Calculated properties

formula  space group  case  theory  remark  result
Hf(NMe2)4 adsorbed on hydroxylated monoclinic HfO2(-111), with 2.3 terminal OH and 2.3 bridging OH per nm²  -  coverage 0.76 per nm², reacted: split into HfC6H18N3 (on Hf and O) and C2H7N (with H from the surface, unbound), 1 Hf-N bond opened  rev-vdW-DF2//r2SCAN+rVV10  not checked against measurements; other products may be lower  reactive adsorption energy E_ads vs. gas-phase adsorbate (more negative = stronger binding) -3.38 eV
4H-SiC  -  V_C-Cl_C associate, 4H polytype, charge +2, spin 1/2, on the quasi-cubic site of C and the quasi-cubic site of C, about C1 symmetry, nucleus: C with 4 Si at 1.88 to 2.01 Å, 4.62 Å from the atom with the most spin  r2SCAN on HSE06 geometries  -  net spin within the atom's Voronoi cell 0.057 electrons
BBB(a) → B2(a) + B(a) on the Rh(111) facet  -  -  rev-vdW-DF2  not checked against measurements  energy of reaction with all species adsorbed separately 0.07 eV
NO adlayer on Al-terminated Al3Ta(110)  -  surface cell area 1.4 nm²  optB88-vdW//rev-vdW-DF2  not checked against measurements; at best metastable in rev-vdW-DF2  ΔE_ads per adsorbate (mean, 2.9 nm^-2, negative = exothermic) -2.71 eV
rocksalt MgO with 4 Mg replaced by Be in a supercell of 16 formula units  -  epitaxial (001) film, in-plane biaxial strain of +1%, single quasirandom supercell with P1 symmetry, a ≤ b in pseudocubic notation  LDA  the same calculation in r2SCAN+rVV10 missed its lab check; r2SCAN+rVV10 missed a lab check of how strain shifts anatase's soft mode  soft-mode frequency ωs in the a direction 423 cm⁻¹; frequency of the soft mode polarized along b 385 cm⁻¹; polar soft-mode frequency ωSM along c 446 cm⁻¹; soft-mode share of the a-axis lattice permittivity 0.08; soft-mode fraction of the ionic dielectric constant along b 0.11; soft-mode fraction of the ionic dielectric constant along c 0.07
tricarbonyl(2,3-dimethylbutadiene)ruthenium adsorbed on β-Si3N4(0001) with 6.0 NH2 and 6.0 NH per nm²  -  non-dissociative adsorption, θ = 0.67 nm⁻²  r2SCAN+rVV10  -  adsorbate charge state from Bader charge analysis (net charge, electron gain negative) -0.02 e; VL shift upon adsorption 0.19 eV
Br + Sb system (two neutral atoms in free space)  -  lowest state identified, spin-unrestricted SCF  scalar-relativistic CCSD(T)  unlike r2SCAN's  net number of unpaired electrons at 0.6 Å 2
loss of Cl⁻ from Si(SiH3)Cl2 on gas-phase electron attachment to leave neutral Si(SiH3)Cl  -  -  CCSD(T)//ωB97X-D3(BJ)  not checked against measurements  thermochemical threshold at 0 K -0.03 eV
ScRh3C  Pm-3m  r2SCAN structure  LAK + Boltzmann transport with a constant mean free path  not checked against measurements; its Fermi surface is small, so slight doping could change this greatly  transverse orbital magnetoresistance Δρ/ρ at Bλ = 100 T nm (averaged over three axes) 2.3 %; transverse orbital magnetoresistance Δρ/ρ at Bλ = 1000 T nm (averaged over three axes) 110 %; longitudinal Lorentz-force magnetoresistance Δρ/ρ0 (three-axis mean, B × mean free path = 100 T nm) 0.29 %; longitudinal Lorentz-force magnetoresistance Δρ/ρ0 (three-axis mean, B × mean free path = 1000 T nm) 3.0 %
amorphous 1:3:6 indium-gallium-zinc oxide  -  O atom (bonded to 1 In, 1 Ga and 2 Zn at 1.93 to 2.15 Å), defect-free, melt-quenched sample 4  r2SCAN with semicore states  such values missed their lab check; a learned potential made the glass  ¹⁷O C_Q -2.86 MHz
clean (110) surface of molybdenum  -  reaction MoCl5 → MoCl4* + Cl* at a full inhibitor layer of N,N-dimethylaniline (bound by PhNMe2 → C8H10N* + ½ H2; 2.0 per nm²), less one molecule per cell,, A = 1.54 nm², P = 10 Pa  transition-state theory on optB88-vdW//r2SCAN+rVV10  not checked against measurements; an upper limit; with estimated vibrations  log10 γ (γ = reaction probability per collision) at 400 °C 0.0
initially bare α-Al2O3(0001), after adsorbing 2.9 HCl per nm²  -  removal of one surface atom as AlCl3(g), 1.37 nm² cell  RPBE//r2SCAN+rVV10  not checked against measurements; an upper bound  lowest removal energy found among the sites, with any ligands supplied by the surface 6.22 eV